Simulation summary

crystal & space group & system & theory & remark & result \\
\hline
one V atom on a free-standing 1H-MoS$_2$ sheet with an isolated Mo vacancy & - & - & HSE06+rVV10 on r2SCAN+rVV10 geometries & the same calculation in r2SCAN+rVV10 missed its lab check & depth of the deepest binding site below the free-atom energy (positive if bound) 12.12 eV; transition-state energy relative to the isolated atom, for passage through the sheet -6.34 eV; energy of the most strongly bound site measured from the adatom state on the pristine sheet -10.12 eV; energy difference between the penetration transition state and an adatom on the pristine sheet, positive if the transition state is higher -4.33 eV \\
Si$_3$N$_4$(0001) (β phase, NH$_2$: 6.0 nm⁻², NH: 6.0 nm⁻²) & - & surface N atom (bonded to H and Si, and to Si of the adsorbate; donating an H bond to N; level with the adsorbate-free surface's top heavy atom) beside the adsorbed product of the step N-SiH2I* + NH3 → N-SiH2(NH2)* + HI (earlier: SiH2I2 binds at N-H and loses I as HI), adsorbed at a surface density of 0.67 × 10¹⁴ per cm² & r2SCAN ΔSCF on r2SCAN+rVV10 geometries & its lab check passed, but had no case like this; the product may have lower forms & N 1s binding energy (referenced to the vacuum level of the adsorbate-free surface, calibrated to one measured line) 401.48 eV; N 1s BE shift from the substrate signal 1.06 eV; initial-state part of BE(N 1s) − BE(substrate N 1s) 0.56 eV; final-state contribution to the N 1s core-level shift relative to the substrate peak 0.50 eV \\
H$_2$O(ads) → OH(ads) + H(ads) on Mo(110) at a F precoverage of 10.7 nm⁻² & - & slab cell with a surface area of 1.12 nm² & optB88-vdW//rev-vdW-DF2 & the same calculation in rev-vdW-DF2 missed its lab check on clean surfaces' barriers; the layer has a lower arrangement that the search missed; the barrier may be too high, as the path starts above the reactants' lowest state & activation energy from the adsorbed reactant 0.98 eV; reverse E$_a$ relative to isolated adsorbed products 1.88 eV; difference in gas-referenced transition-state energy between the covered and clean surfaces (covered − clean) 0.26 eV \\
surface-hydroxylated α-Al$_2$O$_3$(0001) with bridge-bonded OH at an areal density of 15.3 nm⁻² & - & band of the bend of OH bonded to two Al (mixed with the bend of OH bonded to two Al and Mo; the 2nd highest in wavenumber of 4 such; 5 modes per cell) at the reacting site after the step O-H* + O-MoF5* → (O)2MoF4* + HF (earlier: MoF6 binds at O-H and loses F as HF), 1.4 nm² per periodic cell & r2SCAN+rVV10 & not checked against measurements; the product may have lower forms & IR band intensity per simulation cell (electric field along the surface normal) 31 km/mol \\
GaSb & - & oxygen in an interstitial position (O$_{\mathrm{i}}$), under the most favourable growth conditions for the dopant, Δμ_O = -3.3 eV relative to the elemental phase & r2SCAN+rVV10 with HSE06 band edges & an unsure finite-size correction; a lower state may be missing; not checked against measurements & defect formation energy at the valence band maximum (q = 0) 2.07 eV; defect formation energy at the valence band maximum (q = -2) 4.21 eV; midgap formation energy 2.07 eV \\
Si & - & complex formed by boron on a lattice site and sodium in an interstitial position (B$_{\mathrm{Si}}$–Na$_{\mathrm{i}}$), trigonal C_3v center, charge q = 0 & PBEsol at r2SCAN's lattice & - & d$_{min}$(B–Si) at the defect (64-atom host supercell, 1 k-point) 2.063 angstrom; bond length r(Na–B) at the defect centre (64-site cell, one-point Brillouin-zone sampling) 2.355 angstrom \\
a-In–Ga–Zn–O with cation ratio In:Ga:Zn = 4:1:1 & - & In atom (neighbours O at 2.07, 2.11, 2.16 and 2.21 Å; H at 1.80 Å; nearest metal Ga at 3.03 Å; 1.6 Å from the defect) at an O vacancy holding two H (charge +2; as one H on metal and a hydroxyl; the missing O was bonded to 2 In, 1 Ga and 1 Zn; nearest metals In at 1.6 Å, Ga at 2.4 Å, In at 2.5 Å, Zn at 2.8 Å and In at 3.7 Å) & DFT-r2SCAN & such values missed their lab check, which had only other elements; a learned potential made the glass & nuclear quadrupole interaction constant C_Q(¹¹⁵In) -188 MHz; quadrupolar asymmetry parameter η$_Q$ 0.48 \\
a-InGaZnO$_4$ cooled at a rate of 3 × 10¹² K/s & - & metal with a share of the trapped electrons at an O vacancy holding one H (charge -1; with two electrons trapped on metals) & LAK on r2SCAN geometries & such values missed their lab check, which had only other elements; a learned potential made the glass; some sites may ionize in a larger cell; some sites include a lasting rearrangement of the glass; most sites are probably less stable than at charge +1 & mean magnitude of the ¹¹⁵In quadrupolar coupling constant C_Q over 16 sites where that atom is In 252 MHz; minimum magnitude of the ¹¹⁵In quadrupolar coupling constant C_Q over 16 In sites 118 MHz; upper end of the range of ¹¹⁵In C_Q magnitudes at 16 indium sites 419 MHz; 1σ variation over 16 In sites in the unsigned ¹¹⁵In NMR quadrupolar coupling C_Q 100 MHz; ¹¹⁵In C_Q magnitude (mean of the 4 sites with 3 O neighbors) 346 MHz; ¹¹⁵In C_Q magnitude (mean of the 4 sites with 4 O neighbors) 212 MHz \\
atomic Cl adsorbed on AlN(10-10), with one OH on each top Al and one H on each top N & - & coverage 1.08 per nm² & rev-vdW-DF2//r2SCAN+rVV10 & not checked against measurements; the surface is metastable, as it has a lower form & adsorption energy (negative if bound) -0.90 eV; energy of adsorption from half an isolated Cl$_2$ molecule 0.52 eV \\
GaN (wurtzite) & - & (0001) thin film under 0% biaxial strain & DFT-PBEsol & the same calculation in r2SCAN+rVV10 missed its lab check & ε$_∞$,⊥ 5.84; high-frequency dielectric constant parallel to the c axis 6.03 \\
amorphous In-Ga oxide (In:Ga = 2:1) & - & O atom (bonded to 3 In; 3.00 Å from the defect) at an O vacancy holding one H (charge +1; as H on metal; the missing O was bonded to 2 In and 1 Ga; nearest metals In at 1.9 Å, In at 2.1 Å, Ga at 2.6 Å, Ga at 3.1 Å and Ga at 3.3 Å) & HSE06 on r2SCAN geometries & such values missed their lab check; a learned potential made the glass & oxygen-17 quadrupolar coupling C_Q 3.45 MHz \\
step c-[CH$_2$CH$_2$CH$_2$CHCHCH](ad) → chd(ad) + H(ad) on the (0001) facet of Ru & - & chd: 1,3-cyclohexadiene & harmonic transition-state theory on optB88-vdW//rev-vdW-DF2 & the same calculation in rev-vdW-DF2 missed its lab check on barriers & log10 k$_{fwd}$ (s⁻¹) at 200 °C 8.3; log10 k$_{fwd}$ (s⁻¹) at 300 °C 9.1; log10 k$_{fwd}$ (s⁻¹) at 400 °C 9.7; log10(k$_{rev}$/s⁻¹) at 300 °C, per site at unit coverages 6.7 \\
wurtzite-type Ga$_{0.75}$Sc$_{0.25}$N with lutetium substituted on 4.17% of the cation sites & - & fully relaxed, single Ga$_{34}$Sc$_{12}$Lu$_2$N$_{48}$ SQS & DFT-HSE06 & not checked against measurements & static k value perpendicular to the c-axis at fixed strain 10.18; ε$_∥$(0) for E ∥ c at fixed strain 12.45 \\
clean (0001) surface of ruthenium in comparison with amorphous SiO$_2$ bearing 4.1 OH per square nanometer & - & initial uptake of (ethylcyclopentadienyl)(pyrrolyl)ruthenium after the inhibitor aniline (100 Pa; a full layer wherever it stays), precursor pressure at the surface 10 Pa & transition-state theory on optB88-vdW//r2SCAN+rVV10 (no better than guessing on published processes) & r2SCAN+rVV10 missed its lab check on sticking probabilities; first steps on ideal surfaces, not a film's selectivity; one patch of a glass that a learned potential made; the limits are for a further step that takes 1 s or no time; the slab has a lower form; this approach missed its lab check on selectivity; uptake on Ru(0001) may be too high; uptake on SiO2 is rough & lower limit of log10 of the uptake-rate ratio Ru(0001)/SiO$_2$ at 250 °C 0.0; log10(uptake rate on Ru(0001) / uptake rate on SiO$_2$) at 250 °C, upper limit 2.4 \\
amorphous SiO2 with 4.1 OH per nm² & - & N atom (in C6H20AlN3; bonded to H, 2 C and Al; donating an H bond to O) of reacted Al(NMe2)3 (turned into C6H20AlN3 (with H2 from the slab, on O)), coverage 0.69 per nm² & HSE06 ΔSCF on r2SCAN+rVV10 geometries & not checked against measurements; one small patch, and a learned potential made the glass; the surface is metastable, as it has a lower form; other products may be lower & N 1s binding energy shift relative to N bonded to 2 C and Al in gas-phase Al(NMe2)3 2.71 eV \\
the product complex of the gas-phase ligand exchange SiHCl3 + Al(C2H5)3 → SiCl3CH2CH3 + AlH(C2H5)2 & - & singlet & PBE0-D3(BJ)//ωB97X-D3(BJ) & not checked against measurements & relative enthalpy at 298 K (vs. separated reactants) -60.3 kJ/mol \\
the reaction RuCp2* + H* → Ru(Cp)* + CpH* on Al-terminated RuAl(100) & - & - & optB88-vdW//rev-vdW-DF2 & this method puts whole depositions too far uphill & reaction energy relative to isolated adsorbed species, without coadsorbate interactions -2.00 eV \\
aminated m-HfO$_2$(001) (3.8 μ-NH$_2$ nm⁻², 3.8 μ-OH nm⁻²) & - & - & HSE06 ΔSCF on r2SCAN+rVV10 geometries & its lab check passed, but had no case like this; the surface is metastable, as it has a lower form; its calibration, in a metal, may not carry over & BE(Hf 4f7/2) relative to E$_{vac}$ for interior atoms ~5 Å beneath the surface (single-line experimental calibration) 20.77 eV \\
N vacancy near the interface of Si$_3$N$_4$ on the polar faces of GaN & - & a-Si$_3$N$_4$/GaN(0001) Ga-face, interface 1, 5.1 Å into the a-Si$_3$N$_4$, site bonded to 3 Si & DFT-HSE06 & one site in one model & net spin moment, q = 0 1 μB; d$_{min}$(Si–Si) across the vacancy, q = 0 2.30 angstrom; maximum Hirshfeld spin moment on a single atom (Si), charge state 0 0.53 μB \\
H segregated to the coincidence interface between Ru(0001) and TiN(001) & - & A = 1.01 nm² per solute, coincidence lattice of 16:11 surface meshes, azimuthal rotation 4.3°, TiN strained by 3.1% and -0.2% & DFT-r2SCAN & not checked against measurements; an idealized interface, with no sites tried inside the TiN & segregation energy at the most stable site, relative to an interstitial site in bulk Ru (negative = favorable segregation) -0.14 eV \\
SiH$_4$ on CH$_3$CH(CH$_3$)O-covered C54 TiSi$_2$(111) (Si-terminated, initially 4.4 CH$_3$CH(CH$_3$)O/nm²) & - & slab cell with a surface area of 1.36 nm² & RPBE//rev-vdW-DF2 & the same calculation in rev-vdW-DF2 missed its lab check on clean surfaces; the surface itself rearranges; the layer rearranges into a lower form than its reference; an adsorbed state may be short-lived; it may split as it lands; the search may have missed a lower arrangement of the layer & adsorption energy E$_{ads}$ (negative = bound) 0.07 eV \\
gas-phase dissociative electron attachment e⁻ + VO(OiPr)3 → VO(OiPr)2 + OiPr⁻ & - & - & ωB97M-V//ωB97X-D3(BJ) & not checked against measurements & minimum energy thermochemically required for the reaction at 0 K 1.82 eV \\
gaseous HfCpF & - & name: (cyclopentadienyl)fluorohafnium & r2SCAN-D4//ωB97X-D3(BJ) & not checked against measurements & adiabatic ionization energy 6.41 eV; electron affinity (vertical) 0.58 eV; adiabatic electron affinity (AEA) 0.53 eV; VDE of the anion 0.55 eV \\
gas-phase reaction Sr(dmap)2 + H2O → Sr(OH)(dmap) + Hdmap & - & dmap: 1-dimethylamino-2-propoxo & CCSD(T)//PBE0-D3(BJ) & not checked against measurements; the saddle lies below the separated products; the reactants first form a complex; the barrier from the reactants' complex may be much higher & one-step activation enthalpy at 298 K relative to the separated reactants -95.2 kJ/mol \\
the gas-phase dissociative ionization e⁻ + RuCl2Br → RuClBr + Cl⁺ + 2 e⁻ & - & - & B2GP-PLYP-D3(BJ)//ωB97X-D3(BJ) & not checked against measurements & minimum energy thermochemically required for the reaction at 0 K 15.42 eV \\
hexagonal ReB$_2$ & P6$_3$/mmc, #194 & - & r2SCAN + Boltzmann transport & this method missed its lab check & electrical resistivity due to phonon scattering at 373 K, current along a 16.9 micro-ohm cm; ρ$_c$(373 K), phonon-limited 4.13 micro-ohm cm; orientationally averaged phonon-limited resistivity at 373 K 8.33 micro-ohm cm \\
HfF4(100) & - & ligand transfer F* + GeCl4 → Cl* + GeFCl3, which hands Cl to a top Hf atom (originally bonded to 6 F), 1.52 nm² cell & ωB97M-V//r2SCAN+rVV10 & not checked against measurements & initial-state adsorption energy E$_{ads}$ (negative values indicate binding) -0.66 eV; reaction energy from the separated reactants to the separated products 0.32 eV; final-state energy before desorption, relative to the separated reactants -0.43 eV; desorption energy of the product molecule 0.76 eV \\
rhombohedral Sr$_3$Au$_2$ & R$\bar{3}$, #148 & cell and coordinates from the r²SCAN meta-GGA & PBEsol + Boltzmann transport with a constant relaxation time & the same calculation in r2SCAN missed its lab check on Hall coefficients for a constant mean free path; the mean Hall coefficient's sign depends on the scattering that is assumed & weak-field ordinary Hall coefficient at 295 K with the magnetic field along the a axis -0.362 ×10⁻¹⁰ m³/C; R$_H$ (ordinary, B → 0, B ∥ c, T = 295 K, negative if electron-like) 4.76 ×10⁻¹⁰ m³/C; 295 K ordinary Hall coeff. (low field, avg. over directions, − for electrons, + for holes) 1.35 ×10⁻¹⁰ m³/C \\
rutile GeO$_2$ & P4$_2$/mnm, #136 & phosphorus incorporated on the germanium sublattice (PGe), defects of charge +1 at 1×10²⁰ cm⁻³, no scattering by free electrons or holes, mean over crystal directions & r2SCAN + T-matrix and Boltzmann transport & this method missed its lab check on dopants that give free carriers; the defect's scattering is probably a little low & phonon thermal conductivity degradation (T = 300 K) 12 %; increase in thermal resistivity at 300 K 2.6 m K/kW \\
MgO & - & diffusion of magnesium-site aluminum via magnesium vacancies, path: the lowest for long-range travel, charge -1 & DFT-r2SCAN & a rival form or path lies close; not checked against measurements & activation volume for migration (positive when the barrier increases with pressure) 6.3 Å3; strain derivative of the migration barrier for biaxial strain in the (001) plane (tensile positive), minimum over orientations -105 meV/%; dE_m/dε for in-plane biaxial strain, (001) plane (ε > 0 in tension, max. over orientations) -84 meV/%; (∂E$_m$/∂ε)_min over orientations, uniaxial stress along [110], tension positive -106 meV/%; (∂E$_m$/∂ε)_max over orientations, uniaxial stress along [110], tension positive 7 meV/% \\
CoSi2 & Fm-3m & free-standing 0.42 nm diameter [100] nanowire, 6 atoms per repeat, as Co2Si4 & RPBE on rescaled r2SCAN geometries & not checked against measurements & energy ΔE above the bulk crystalline phase (T = 0 K) 1.412 eV per atom; excess energy per unit nominal surface area at 0 K 1.87 J/m2 \\
loss of H⁺ from [Pd(OH)$_3$(H$_2$O)$_3$]⁺ to give [Pd(OH)$_4$(H$_2$O)$_2$] in water & - & - & ωB97M-V/SMD//B3LYP-D4 with 12 explicit outer waters & this method missed its lab check; the method's mean absolute error on like measurements is 1.6 log units & acid dissociation constant (pKa) at 25 °C 3.9; ΔG°_rxn(25 °C) 22.4 kJ/mol \\